Simulation summary

[r2SCAN] tetragonal Y5Bi4S (I4/m, #87): E_form = -1.32 eV/atom
[PBEsol] monoclinic Hf3NbV8 (Cm, #8), neutral vanadium vacancy (Vac_V) (site 2 of 4), 36-atom supercell (remark: doubtful: it relaxed to a cell whose proportions differ from the given one's by over 8%): density of states within about 0.4 eV of the Fermi energy = 1.465 states/eV per atom
[PBEsol+U+D3(BJ)] SrCuTeF (P4/nmm), Sb substituting for Te, 1 in 8 (remark: doubtful): M_tot per cell = 0.325 μB, maximum local spin moment = 0.083 μB
[r2SCAN] rhombohedral Ga2Al3 (R-3m, #166): lattice constant a = 2.891 Å, unit cell dimension c = 33.95 Å, D_calc = 4.468 g cm⁻³, average nearest-neighbor distance = 2.804 Å, shortest interatomic distance = 2.789 Å
[MACE-MPA-0 (machine-learned potential)] rhombohedral Ti2CoIr3 (R-3m, #166): Debye temperature from elastic constants = 333.2 K
[HISS] orthorhombic MgCdZnSe3(010) slab (Imm2, #44), t_film = 6.2 Å: calculated E_g (direct) = 3.128 eV
[HSE06] Cs4KNaAs2 (P-6m2): calculated E_gap = 0.60 eV
[r2SCAN+rVV10] HfTiNbTe6 (Cm): E_form = -0.75 eV/atom
[PBEsol] monoclinic Sr2Pt2In(100) slab (C2/c, #15), t_film = 14.9 Å: density of states within about 0.2 eV of the Fermi energy = 0.498 states/eV per atom
[HSE06] hexagonal ScPt3Al2 (P63/mmc, #194): density of states within about 0.4 eV of the Fermi energy = 0.197 states/eV per atom
[PBEsol] orthorhombic SrLaSi3(100) slab (Cmcm, #63), t_film = 9.0 Å: E_vac − E_F = 3.50 eV
[PBEsol] Pd5Ni7, (100) slab, thickness ≈ 12 Å, indexed as {10-12} in the underlying hexagonal cell, Pt substituted for the outermost Pd: net spin moment = 0.57 μ_B/atom
[r2SCAN+D3(BJ)] tetragonal Ag2Bi2O2SSe (P4mm, #99), phosphorus at the selenium position (P_Se), sublattice concentration 1/4: lattice constant a = 3.940 Å, unit cell dimension c = 9.279 Å, ⟨d_NN⟩ (dopant site, 4-fold coordination) = 2.598 Å, volumetric strain based on volume per atom = -0.552 %
[r2SCAN] cubic Ca2PtPd (Fm-3m, #225): density of states within about 0.4 eV of the Fermi energy = 0.245 states/eV per atom
[HISS] CaPdSeO6 (P312), (11-20) surface, 10.0 Å film: E_vac − E_CBM = 5.40 eV
[r2SCAN] orthorhombic Ta3GaN (Cmcm, #63): E_form = -0.72 eV/atom
[HSE06] orthorhombic Ga2AlSb3 (Pmm2, #25), neutral gallium-on-antimony antisite (Ga_Sb) (site 1 of 4), 24-atom cell, chemical potentials of the pure elements (remark: doubtful: it includes the strain energy of another functional's geometry): E_f = 2.06 eV
[r2SCAN] Ru4Pt3 (I4/mmm): density of states within about 0.2 eV of the Fermi energy = 0.813 states/eV per atom
[PBEsol] Rb2KCu3AsP (R3m): static dielectric constant ε_0 = 13.3
[PBEsol] tetragonal YRuIrSi2 (I-4m2, #119), neutral ruthenium vacancy (V_Ru), 25-atom cell, chemical potentials of the pure elements: E_f = 2.17 eV
[r2SCAN+SOC] orthorhombic Zr3HfTi2Pd6 (Cmmm, #65): E_form = -0.59 eV/atom
[PBEsol] orthorhombic RhPtPdSn (Pmmm, #47), neutral platinum-on-tin antisite (Pt_Sn), 32-atom supercell: density of states within about 0.4 eV of the Fermi energy = 0.925 states/eV per atom
[PBEsol] rhombohedral Ca2Pt3Sn (R-3m, #166), palladium at the platinum position (Pd_Pt), sublattice concentration 1/12: substitution energy = 0.21 eV
[TASK] tetragonal BaMg6Sn2 (P4/mmm, #123), neutral tin vacancy (V_Sn), 36-atom supercell: density of states within about 0.4 eV of the Fermi energy = 0.262 states/eV per atom